Simulation summary

r²SCAN+rVV10 gives Ca2RuO3(OH)3 in R3, rhombohedral a K_0 of 64 GPa. r²SCAN+rVV10 gives Ag2InSbO6 in P-1, triclinic a mass density of 7.09 g cm⁻³, an E_compound − E_competing phases of 33 meV per atom and a cohesive energy of 4.00 eV/atom. r²SCAN+U gives yttrium cobalt manganese fluoride (YCoMnF7) in Cc, monoclinic a mass density of 4.49 g cm⁻³ and an E_compound − E_competing phases of 38 meV per atom. hybrid DFT (HSE06) gives cesium lead cadmium selenide (Cs2PbCdSe4) in C2, monoclinic a computed E_g of 2.0 eV.